First-principles data

defect complex of an oxygen vacancy and an added hydrogen atom near the a-SiO2/a-InGaZnO4 heterointerface, a-InGaZnO4 side of interface 1, d = 1.3 Å by r2SCAN (remark: one site in one model; a lower structure may be missing; the passivant doesn't stay bonded at the defect; includes a wider rearrangement of the stack; not checked against measurements) => energy change on passivation, atoms exchanged with H2 molecules, Fermi level at midgap of amorphous InGaZnO4 (negative if exothermic) -1.59 eV
near-interface Si_In after H addition in a stack of amorphous Al2O3 on (001)-oriented bixbyite In2O3, 3.7 Å deep in bixbyite-phase In2O3, relative to interface 1 by HSE06 (remark: one site in one model; not checked against measurements) => passivation energy (negative if exothermic) referenced to molecular H2, for E_F at mid-gap in bixbyite In2O3 -1.78 eV
O vacancy with 2 added H atoms near the amorphous Al2O3/amorphous InGaZnO4 interface, a-InGaZnO4 side of interface 2, d = 1.6 Å by HSE06 (remark: one site in one model; includes a wider rearrangement of the stack; a lower structure may be missing; the passivant doesn't stay bonded at the defect; a nearby site is lower; a lower state of another sort isn't counted; an unsure charge correction; not checked against measurements) => energy change on passivation, atoms exchanged with H2 molecules, Fermi level at midgap of amorphous InGaZnO4 (negative if exothermic) -2.80 eV
an O vacancy with added 2 H near the interface of amorphous Al2O3 on amorphous InGaZn4O7, 0.7 Å into the amorphous Al2O3 from interface 1 by r2SCAN (remark: one site in one model; includes a wider rearrangement of the stack; a lower structure may be missing; the passivant doesn't stay bonded at the defect; not checked against measurements) => energy change on passivation, atoms exchanged with H2 molecules, Fermi level at midgap of amorphous InGaZn4O7 (negative if exothermic) -2.57 eV
a Si dangling bond (backed by three Si) with added H near the interface of SiO2 on Si(001) (model 3), 0.9 Å into the Si from interface 2 by HSE06 (remark: one site in one model; a lower structure may be missing; this method missed its lab check) => energy change on passivation, with atoms exchanged with H2 molecules and the Fermi level at the centre of the silicon band gap (negative if energy is released) -1.10 eV
O dangling bond (backed by one Si) with added H near the interface of SiO2 on the polar faces of 4H-SiC, 3.3 Å into the amorphous SiO2 from interface 1, the Si face (0001) of 4H-SiC against SiO2 by r2SCAN (remark: one site in one model; a lower structure may be missing; the same calculation in HSE06 missed its lab check) => passivation energy E_pass vs. H2 molecules at E_F = E_v + E_g/2 of 4H-SiC (exothermic if negative) -2.47 eV
a Si dangling bond (backed by two N and one O) with added H near the interface of Si4O5N2 on Si(001), 1.9 Å into the amorphous Si4O5N2 from interface 1 by r2SCAN (remark: one site in one model; a lower structure may be missing; not checked against measurements) => energy change on passivation, with atoms exchanged with H2 molecules and the Fermi level at the centre of the silicon band gap (negative if energy is released) -1.46 eV
Ga vacancy decorated with 3 H near the a-Al2O3/a-InGa3Zn2O8 heterointerface, a-InGa3Zn2O8 side of interface 1, d = 2.2 Å by r2SCAN (remark: one site in one model; the defect moves or rebonds away from this site; not checked against measurements) => energy change on passivation, atoms exchanged with H2 molecules, Fermi level at midgap of amorphous InGa3Zn2O8 (negative if exothermic) -5.98 eV
an O vacancy with added H near the interface of amorphous HfO2 on amorphous In3GaZn2O8, 2.9 Å into the amorphous In3GaZn2O8 from interface 1 by HISS (remark: one site in one model; includes a wider rearrangement of the stack; a lower structure may be missing; the passivant doesn't stay bonded at the defect; its depth differs with its charge; not checked against measurements) => energy change on passivation, atoms exchanged with H2 molecules, Fermi level at midgap of amorphous In3GaZn2O8 (negative if exothermic) -1.57 eV